Computed values

When the band of the bend of CH bonded to two C and Hf (the 5th highest in wavenumber of 6 such; 2 modes per cell) at the reacting site before the step O-Hf(C5H5)(NMe2)(OH)* + H2O → O-Hf(C5H5)(OH)2* + HNMe2 (earlier: HfCp(NMe2)3 binds at O-H and loses NMe2 as HNMe2, then H2O replaces the grafted group's NMe2 with OH, releasing HNMe2) on α-cristobalite SiO2(101) with 4.9 single silanols per nm² (1.6 nm² cell) is calculated with r2SCAN+rVV10 (remark: not checked against measurements), the infrared intensity (per cell, field normal to the surface) is 0.2 km/mol. We ran DFT-PBEsol on the band of the skeletal bend at O bonded to C and two Ru (mixed with the Ru-C stretch of CH2 bonded to O and Ru; one mode per cell) at the reacting site after the step OMe* → H2C=O* + H* (earlier: OMe is adsorbed alone) on clean Ru(0001) (cell area 1.0 nm²) (remark: not checked against measurements; the product may have lower forms) and found that its infrared intensity (per cell, field normal to the surface) is 4.3 km/mol. When the band of the antisymmetric C-H stretch of CH3 bonded to C (mixed with the antisymmetric C-H stretch of CH2 bonded to C and Zn; 3 modes per cell) at the reacting site before the step O-H* + O-ZnEt* → (O)2Zn* + C2H6 (earlier: ZnEt2 binds at O-H and loses Et as C2H6) on amorphous InGaZnO4 with 6.9 OH/nm² (cell area 1.2 nm²) is calculated with r2SCAN+rVV10 (remark: not checked against measurements; one small patch, and a learned potential made the glass), the infrared intensity (per cell, field normal to the surface) is 35 km/mol. When the band of the C-H stretch of CH2 bonded to C and N (mixed with the symmetric C-H stretch of CH3 bonded to N; the lower in wavenumber of 2 such; 3 modes per cell) at the reacting site after the step Si-H* + Hf(NEtMe)4 → Si-Hf(NEtMe)3* + HNEtMe on Si0.5Ge0.5(100)-(2×1) with the single dangling bond of every dimer atom passivated by H (cell area 1.2 nm²) is calculated with DFT-PBEsol (remark: not checked against measurements; one random arrangement of the alloy; the product may have lower forms), the infrared intensity (per cell, field normal to the surface) is 72 km/mol. We ran DFT-PBEsol on the band of the symmetric C-H stretch of CH3 bonded to Si (3 modes per cell) at the reacting site after the step SiMe3(NMe2) → SiMe3* + NMe2* on bare hexagonal La2O3(0001) (1.2 nm² cell) (remark: not checked against measurements; the product may have lower forms; rough, from few k-points) and found that its infrared intensity (per cell, summed over both in-plane directions) is 19 km/mol. When the band of the bend of OH bonded to two Hf and Mo (the lower in wavenumber of 2 such; one mode per cell) at the reacting site before the step O-H* + O-MoO2Cl* → (O)2MoO2* + HCl (earlier: MoO2Cl2 binds at O-H and loses Cl as HCl) on hydroxylated monoclinic HfO2(001), with 7.6 bridging OH per nm² (1.1 nm² cell) is calculated with rev-vdW-DF2 (remark: not checked against measurements; less sure, as it couples to atoms that were held), the infrared intensity (per cell, field normal to the surface) is 12 km/mol. We ran DFT-PBEsol on the band of the Si-O stretch of O bonded to two Al and Si (mixed with the bend of OH bonded to two Al; skeletal bend at Si bonded to three C and O; one mode per cell) at the reacting site before the step O-SiMe3* + TiCl4 → O-TiCl3* + SiMe3Cl (earlier: SiMe3(NMe2) binds at O-H and loses NMe2 as HNMe2) on hydroxyl-covered (0001) face of alpha-Al2O3 with 15.3 bridged OH groups/nm² (cell area 1.4 nm²) (remark: not checked against measurements; rough, from few k-points) and found that its infrared intensity (per cell, summed over both in-plane directions) is 110 km/mol. When the band of the wag of SiH2 bonded to two Ge (one mode per cell) at the reacting site before the step SiH2* → SiH* + H* (bridging neighbouring atoms of two dimers in one row (Ge and Ge)) on otherwise clean Si(001)-2×1 (2.4 nm² cell) is calculated with r2SCAN+rVV10 (remark: not checked against measurements), the infrared intensity (per cell, field normal to the surface) is 0.0 km/mol. We ran r2SCAN+rVV10 on the band of the antisymmetric N-H stretch of weakly hydrogen-bonded NH2 bonded to Si (one mode per cell) at the reacting site after the step Ru(chd)(CO)3 → Ru(chd)(CO)2* + CO (chd = 1,3-cyclohexadiene) on β-Si3N4(0001) (NH2: 6.0 nm⁻², NH: 6.0 nm⁻²) (cell area 1.5 nm²) (remark: not checked against measurements; the product may have lower forms) and found that its infrared intensity (per cell, field normal to the surface) is 14 km/mol. We ran DFT-PBEsol on the band of the antisymmetric stretch of H bonded to B and Ge (one mode per cell) at the reacting site after the step B2H6(g) → BH3* + BH3(g) (at two bonded surface atoms (bare Ge and bare Ge)) on Ge(110) with adsorbed H covering the rest of the surface (cell area 1.4 nm²) (remark: not checked against measurements; the product may have lower forms) and found that its infrared intensity (per cell, field normal to the surface) is 13 km/mol. We ran r2SCAN+rVV10 on the band of the C-C stretch of C bonded to three C and Mo (mixed with the bend of CH bonded to two C and three Mo; one mode per cell) at the reacting site after the step Pt(MeCp)Me3 → Pt(MeCp)Me2* + Me* on clean Mo(110) (cell area 1.1 nm²) (remark: not checked against measurements; other bonds also changed, which the equation doesn't show; the product may have lower forms) and found that its infrared intensity (per cell, field normal to the surface) is 0.3 km/mol. When the band of the bend of CH bonded to three Si (2 modes per cell) at the reacting site before the step H* + H* → H2(g) (at an atom of a step's edge and the lower terrace's nearest (C-H and Si-H); with very narrow terraces) on H-terminated 4H-SiC(0001) with bilayer steps (cell area 2.6 nm²) is calculated with rev-vdW-DF2 (remark: not checked against measurements), the infrared intensity (per cell, field normal to the surface) is 11 km/mol. When the band of the scissor of NH2 bonded to Hf (2 modes per cell) at the reacting site after the step N-H* + N-Hf(NH2)3* → (N)2Hf(NH2)2* + NH3 (earlier: HfCl4 binds at N-H and loses Cl as HCl, then NH3 replaces the grafted group's Cl with NH2, releasing HCl (three times)) on saturated AlN(10-10) with one Al–NH2 bond per topmost Al and one N–H bond per topmost N (cell area 0.9 nm²) is calculated with r2SCAN+rVV10 (remark: not checked against measurements; the product may have lower forms), the infrared intensity (per cell, field normal to the surface) is 28 km/mol. We ran rev-vdW-DF2 on the band of the antisymmetric Si-C stretch of CH3 bonded to Si (mixed with the rock of CH3 bonded to Si; one mode per cell) at the reacting site after the step SiMe3(NMe2) → SiMe3* + NMe2* on bare InP(110) (1.5 nm² cell) (remark: not checked against measurements; the product may have lower forms) and found that its infrared intensity (per cell, field normal to the surface) is 0.5 km/mol.